Calculated properties

- ordered PtGe0.25Si0.75 (Pm), (100) biaxial strain, ε = -1.2%: LDA density of states within about 0.2 eV of the Fermi level 0.240 states/eV per atom, energy relative to the unstrained cell 3.785 meV/atom, mean in-plane stress, positive in tension -3.216 GPa
- ZnCd2S3 (I-4m2): PET-MAD-S 1.6 (machine-learned potential) shear modulus (Hill average) 20.42 GPa, Young's modulus (Hill average) 55.41 GPa, elastic constant C11 96.73 GPa, elastic constant C12 36.58 GPa, elastic constant C13 57.00 GPa, elastic constant C33 85.15 GPa
- Ga4InAlAs6 (Cm), (001) biaxial strain, ε = +3.6%: MACE-MPA-0 (machine-learned potential) (remark: without LO-TO splitting) highest zone-center phonon 314 cm⁻¹
- HgPSe2 (R-3m): r2SCAN density of states within about 0.2 eV of the Fermi level 0.473 states/eV per atom, mean Fermi velocity 6.819 10⁵ m/s